First-principles data

Calculations on an O atom (bonded to 2 In and 1 Ga; to 3 In and 1 Ga without the defect; 2.91 Å from the defect) at interstitial H (charge -1; as a hydroxyl; nearest metals Zn at 2.4 Å, Ga at 2.6 Å, In at 2.6 Å, In at 2.9 Å and Zn at 3.2 Å) in amorphous InGaZnO4 with DFT (r2SCAN) (remark: not checked against measurements; a learned potential made the glass; it may ionize in a larger cell; metals trap two of the electrons, and in HSE06 such forms are almost never as stable as charge +1; includes a lasting rearrangement of the glass; without the cell's charged background, about 0.2 eV higher per unit of positive charge; with the core hole its sign may differ) yield an O 1s binding energy shift without final-state effects, relative to the O average in the defect-free film of -0.74 eV and an initial-state O 1s core-level binding energy shift relative to the same atom in the defect-free structure of -0.93 eV.